Crystal  Symmetry  Functional  Result
NaTlPdF6  P42nm  r²SCAN  electron effective mass m* 0.80 m0
hexagonal Ti-Ir-Ga-Al compound Ti2Ir2GaAl  P-6m2  r²SCAN  magnetization M 0.0 μ_B/atom